Computed values

## NbWS4 (space group P-6m2), neutral Nb vacancy, 24-atom cell
vdW-DF-cx results
density of states within about 0.4 eV of the Fermi level: 0.278 states/eV per atom

## Si₄Ge₃C (space group P4̄3m), neutral Ge-on-C antisite (Ge_C), 32-atom cell
DFT (r2SCAN) results
density of states within about 0.4 eV of the Fermi level: 0.031 states/eV per atom

## Si5C (space group P-6m2), Sn substituting for Si (site 3 of 5), 1 in 30
DFT (PBEsol) results
density of states within about 0.4 eV of the Fermi level: 0.180 states/eV per atom

## NbSnS₂ (space group P6₃/mmc), substitutional O on the S site (O_S), 25% O
DFT (r2SCAN) results
density of states within about 0.4 eV of the Fermi level: 0.292 states/eV per atom